{"compound": "DyAu3Al7", "space_group": "R-3c", "method": "r²SCAN", "distance between the nearest gold and aluminum atoms [Å]": 2.57, "distance between the nearest dysprosium and gold atoms [Å]": 3.23}
{"compound": "Rb2MnO4", "space_group": "Pnma", "method": "r²SCAN+U", "distance between the nearest manganese and oxygen atoms [Å]": 1.64, "distance between the nearest rubidium and oxygen atoms [Å]": 2.82}
{"compound": "Na2Nb4O11", "space_group": "Cc", "method": "r²SCAN", "distance between the nearest niobium and oxygen atoms [Å]": 1.85, "distance between the nearest sodium and oxygen atoms [Å]": 2.39}
{"compound": "CaMn2B6", "space_group": "Immm", "method": "r²SCAN", "minimum B–B interatomic distance [Å]": 1.75, "distance between the nearest manganese and boron atoms [Å]": 2.12, "distance between the nearest calcium and boron atoms [Å]": 2.83}
{"compound": "Li5Cr3(PO4)4", "space_group": "P1", "method": "r²SCAN+U", "distance between the nearest phosphorus and oxygen atoms [Å]": 1.51, "distance between the nearest lithium and oxygen atoms [Å]": 1.89, "distance between the nearest chromium and oxygen atoms [Å]": 1.93}
{"compound": "Sr11Ir4O24", "space_group": "I41/a", "method": "r²SCAN", "distance between the nearest iridium and oxygen atoms [Å]": 1.89, "distance between the nearest strontium and oxygen atoms [Å]": 2.38}
{"compound": "Ba2BiIrO6", "space_group": "Fm-3m", "method": "r²SCAN", "distance between the nearest iridium and oxygen atoms [Å]": 1.97, "distance between the nearest bismuth and oxygen atoms [Å]": 2.28, "distance between the nearest barium and oxygen atoms [Å]": 3.01}
{"compound": "Nb7Ga3", "space_group": "C2/m", "method": "r²SCAN", "distance between the nearest niobium and gallium atoms [Å]": 2.68, "minimum Nb–Nb interatomic distance [Å]": 2.76}
{"compound": "Ti3IrN", "space_group": "Cmcm", "method": "r²SCAN", "distance between the nearest titanium and nitrogen atoms [Å]": 2.08, "distance between the nearest titanium and iridium atoms [Å]": 2.62}
{"compound": "ZrAgSi", "space_group": "P-6m2", "method": "r²SCAN", "distance between the nearest silver and silicon atoms [Å]": 2.50, "distance between the nearest zirconium and silver atoms [Å]": 2.98}
{"compound": "Ca3Mg7In4", "space_group": "C2/m", "method": "r²SCAN", "distance between the nearest magnesium and indium atoms [Å]": 2.89, "distance between the nearest calcium and indium atoms [Å]": 3.30}
{"compound": "Zr", "space_group": "Fm-3m", "method": "r²SCAN", "minimum Zr–Zr interatomic distance [Å]": 3.21}
{"compound": "SrPtF5", "space_group": "C2/c", "method": "r²SCAN", "distance between the nearest platinum and fluorine atoms [Å]": 1.96, "distance between the nearest strontium and fluorine atoms [Å]": 2.36}
{"compound": "SrBeHf2N4", "space_group": "Cmcm", "method": "r²SCAN", "distance between the nearest beryllium and nitrogen atoms [Å]": 1.72, "distance between the nearest hafnium and nitrogen atoms [Å]": 2.17, "distance between the nearest strontium and nitrogen atoms [Å]": 2.63}
{"compound": "CrMnCo4", "space_group": "C2/m", "method": "r²SCAN", "minimum Co–Co interatomic distance [Å]": 2.44, "distance between the nearest chromium and cobalt atoms [Å]": 2.44, "distance between the nearest chromium and manganese atoms [Å]": 2.46}
{"compound": "MnNi6Rh", "space_group": "P4/mmm", "method": "r²SCAN", "distance between the nearest manganese and nickel atoms [Å]": 2.52, "minimum Ni–Ni interatomic distance [Å]": 2.52, "distance between the nearest nickel and rhodium atoms [Å]": 2.52}
{"compound": "ScRh3Sb2", "space_group": "C2/m", "method": "r²SCAN", "distance between the nearest rhodium and antimony atoms [Å]": 2.51, "distance between the nearest scandium and rhodium atoms [Å]": 2.79}
{"compound": "YPdAgSi2", "space_group": "I-4m2", "method": "r²SCAN", "minimum Si–Si interatomic distance [Å]": 2.30, "distance between the nearest silver and silicon atoms [Å]": 2.51, "distance between the nearest palladium and silicon atoms [Å]": 2.51, "distance between the nearest yttrium and silicon atoms [Å]": 3.13}
{"compound": "Ba2NiBr6", "space_group": "P21/c", "method": "r²SCAN+U+rVV10", "distance between the nearest nickel and bromine atoms [Å]": 2.54, "distance between the nearest barium and bromine atoms [Å]": 3.23}
{"compound": "CoPt6Cu", "space_group": "Fm-3m", "method": "r²SCAN", "distance between the nearest cobalt and platinum atoms [Å]": 2.73, "distance between the nearest platinum and copper atoms [Å]": 2.73}
{"compound": "NiRh3Ga2", "space_group": "P-3m1", "method": "r²SCAN", "distance between the nearest rhodium and gallium atoms [Å]": 2.52, "distance between the nearest nickel and rhodium atoms [Å]": 2.58}
{"compound": "ScHfPt4Ga2", "space_group": "P-6m2", "method": "r²SCAN", "distance between the nearest platinum and gallium atoms [Å]": 2.55, "distance between the nearest hafnium and platinum atoms [Å]": 2.82, "distance between the nearest scandium and platinum atoms [Å]": 2.84}
{"compound": "SrIrGa2", "space_group": "R-3m", "method": "r²SCAN", "distance between the nearest iridium and gallium atoms [Å]": 2.54, "distance between the nearest strontium and gallium atoms [Å]": 3.29}
{"compound": "Rb2Ni2US4", "space_group": "C2/m", "method": "r²SCAN", "distance between the nearest nickel and sulfur atoms [Å]": 2.29, "distance between the nearest uranium and sulfur atoms [Å]": 2.69, "distance between the nearest rubidium and sulfur atoms [Å]": 3.31}
{"compound": "CePuI4", "space_group": "Imma", "method": "r²SCAN+U", "distance between the nearest cerium and iodine atoms [Å]": 3.24, "distance between the nearest plutonium and iodine atoms [Å]": 3.24}
{"compound": "SrBi2O3(TeO3)", "space_group": "R3", "method": "r²SCAN", "distance between the nearest tellurium and oxygen atoms [Å]": 1.91, "distance between the nearest bismuth and oxygen atoms [Å]": 2.18, "distance between the nearest strontium and oxygen atoms [Å]": 2.49}
{"compound": "Ba2GaTiS5", "space_group": "Cmc21", "method": "r²SCAN+rVV10", "distance between the nearest gallium and sulfur atoms [Å]": 2.22, "distance between the nearest titanium and sulfur atoms [Å]": 2.33, "distance between the nearest barium and sulfur atoms [Å]": 3.11}
{"compound": "LaMg5Cu2", "space_group": "Immm", "method": "r²SCAN", "distance between the nearest magnesium and copper atoms [Å]": 2.65, "distance between the nearest lanthanum and copper atoms [Å]": 3.22}
{"compound": "AgZrSnS4", "space_group": "Imma", "method": "r²SCAN", "distance between the nearest silver and sulfur atoms [Å]": 2.53, "distance between the nearest zirconium and sulfur atoms [Å]": 2.56, "distance between the nearest tin and sulfur atoms [Å]": 2.67}
{"compound": "TiNi4Ir", "space_group": "F-43m", "method": "r²SCAN", "minimum Ni–Ni interatomic distance [Å]": 2.31, "distance between the nearest nickel and iridium atoms [Å]": 2.72, "distance between the nearest titanium and nickel atoms [Å]": 2.72}
{"compound": "Rb4CuAgP2", "space_group": "C2/m", "method": "r²SCAN+rVV10", "distance between the nearest copper and phosphorus atoms [Å]": 2.23, "distance between the nearest silver and phosphorus atoms [Å]": 2.44, "distance between the nearest rubidium and phosphorus atoms [Å]": 3.47}
{"compound": "HfCrB2", "space_group": "Amm2", "method": "r²SCAN", "minimum B–B interatomic distance [Å]": 1.78, "distance between the nearest chromium and boron atoms [Å]": 2.18, "distance between the nearest hafnium and boron atoms [Å]": 2.41}